Computed values

MnCoGa (I4mm, #107) by HSE -> calculated band gap 0.00 eV
WPd3 (Pmmn) by HSE -> calculated band gap 0.00 eV
CaY3, (0001) film, about 11 Å thick ({0001} on the underlying hexagonal axes) by r²SCAN -> work function 3.25 eV
dicadmium stannate (Pbam, #55), neutral Sn interstitial, 28-atom simulation cell, with respect to the elemental phases by SCAN (remark: doubtful: it includes the strain energy of another functional's geometry) -> formation energy 5.87 eV
YWO4 (C2/c), neutral O vacancy (3-fold site), 24-atom cell, from the pure elements by BLYP (remark: doubtful: it includes the strain energy of another functional's geometry) -> formation energy 5.16 eV
La₂FeAlO₆ (R-3, #148), neutral missing O atom, periodic cell with 40 atoms by DD-r²SCANH (remark: not the ground state) -> calculated widest gap near the Fermi level 1.441 eV, net spin moment of the cell 18 μB, largest spin moment on one atom 4.146 μB
La3Mo2WN6 (C2/m) by r²SCAN -> formation energy -1.18 eV per atom
ZrCo4Ge6 (I-42m), (001) surface, 12.8 Å film by HSE -> work function 5.10 eV